Simulation summary

PdSO$_{3}$ (P2$_{1}$/m) was studied in r²SCAN+rVV10, where its elastic shear modulus equals 24 GPa and its Young's modulus equals 62 GPa.
Within DFT (PBEsol), Pt$_{3}$LiB (P$\bar{6}$2m) is found to have an elastic shear modulus of 56 GPa and a Young's modulus of 155 GPa.
Hf$_{4}$C$_{3}$N (R$\bar{3}$m) was studied in DFT (PBEsol), where its elastic shear modulus equals 200 GPa and its Young's modulus equals 475 GPa.
Y6MoO12 (R-3) was studied in r²SCAN+rVV10, where its elastic shear modulus equals 73 GPa and its Young's modulus equals 190 GPa.
Within r2SCAN meta-GGA, Ti$_{2}$ZrO$_{6}$ (C2/m) is found to have an elastic shear modulus of 74 GPa and a Young's modulus of 194 GPa.
GaMnBaF$_{7}$ (C2/c) was studied in r²SCAN+U, where its elastic shear modulus equals 28 GPa and its Young's modulus equals 74 GPa.
Within r²SCAN+rVV10, CdHgS$_{2}$ (I$\bar{4}$2d) is found to have an elastic shear modulus of 15 GPa and a Young's modulus of 41 GPa.
Within r²SCAN+U, Cr$_{2}$Te$_{4}$O$_{11}$ (P2$_{1}$/c) is found to have an elastic shear modulus of 36 GPa and a Young's modulus of 89 GPa.
Within r2SCAN meta-GGA, CdGeO$_{3}$ ilmenite is found to have an elastic shear modulus of 61 GPa and a Young's modulus of 163 GPa.
Within r²SCAN+rVV10, CdBiO$_{3}$ (R3) is found to have an elastic shear modulus of 39 GPa and a Young's modulus of 106 GPa.
GaZn$_{3}$Pt$_{4}$ (I4/mmm) was studied in r2SCAN meta-GGA, where its elastic shear modulus equals 74 GPa and its Young's modulus equals 197 GPa.
LTT CoLa$_{2}$O$_{4}$ was studied in r²SCAN+U, where its elastic shear modulus equals 40 GPa and its Young's modulus equals 109 GPa.
Ti4Cr2Ge5 (Ibam) was studied in DFT (PBEsol), where its elastic shear modulus equals 107 GPa and its Young's modulus equals 263 GPa.
Within r2SCAN meta-GGA, Ir$_{3}$PdCs$_{12}$F$_{28}$ (Immm) is found to have an elastic shear modulus of 9 GPa and a Young's modulus of 24 GPa.
AlPt$_{2}$Y (P6$_{3}$/mmc) was studied in r2SCAN meta-GGA, where its elastic shear modulus equals 50 GPa and its Young's modulus equals 134 GPa.
Within r2SCAN meta-GGA, Cu$_{4}$TmLi (F$\bar{4}$3m) is found to have an elastic shear modulus of 36 GPa and a Young's modulus of 96 GPa.
Within r²SCAN+rVV10, Sc4Bi3Te (P63/mmc) is found to have an elastic shear modulus of 38 GPa and a Young's modulus of 97 GPa.
Within r2SCAN meta-GGA, bixbyite-type Ta$_{2}$N$_{3}$ is found to have an elastic shear modulus of 81 GPa and a Young's modulus of 221 GPa.
CuSr$_{2}$Si (R3m) was studied in r²SCAN+rVV10, where its elastic shear modulus equals 13 GPa and its Young's modulus equals 33 GPa.
Within r2SCAN meta-GGA, ZrNb (P4/nmm) is found to have an elastic shear modulus of 26 GPa and a Young's modulus of 72 GPa.
Within r²SCAN+rVV10, Pt$_{5}$Ni$_{4}$ (I4/mmm) is found to have an elastic shear modulus of 106 GPa and a Young's modulus of 278 GPa.
Within r²SCAN+rVV10, AsO$_{2}$ (Pnma) is found to have an elastic shear modulus of 23 GPa and a Young's modulus of 59 GPa.
MgZr2O5 (Cmcm) was studied in DFT (PBEsol), where its elastic shear modulus equals 60 GPa and its Young's modulus equals 159 GPa.
ScAsTe$_{3}$ (P2$_{1}$/m) was studied in r²SCAN+rVV10, where its elastic shear modulus equals 17 GPa and its Young's modulus equals 43 GPa.
In$_{2}$Ca$_{3}$As$_{4}$ (Pnnm) was studied in r²SCAN+rVV10, where its elastic shear modulus equals 33 GPa and its Young's modulus equals 83 GPa.
Within r²SCAN+rVV10, InSb$_{3}$Te$_{6}$ (P2$_{1}$/m) is found to have an elastic shear modulus of 8 GPa and a Young's modulus of 20 GPa.
GaSm$_{3}$C (Pm$\bar{3}$m) was studied in r2SCAN meta-GGA, where its elastic shear modulus equals 56 GPa and its Young's modulus equals 133 GPa.
Within r2SCAN meta-GGA, Pt$_{2}$Rh (Immm) is found to have an elastic shear modulus of 99 GPa and a Young's modulus of 261 GPa.
ilmenite-type ZnSnO3 (R-3) was studied in r2SCAN meta-GGA, where its elastic shear modulus equals 48 GPa and its Young's modulus equals 131 GPa.
InZr$_{3}$N (Cmcm) was studied in r2SCAN meta-GGA, where its elastic shear modulus equals 79 GPa and its Young's modulus equals 198 GPa.
Within r2SCAN meta-GGA, Rh$_{7}$Ti (Fm$\bar{3}$m) is found to have an elastic shear modulus of 153 GPa and a Young's modulus of 385 GPa.
TaHf$_{5}$Ge$_{4}$ (P4/m) was studied in r2SCAN meta-GGA, where its elastic shear modulus equals 98 GPa and its Young's modulus equals 242 GPa.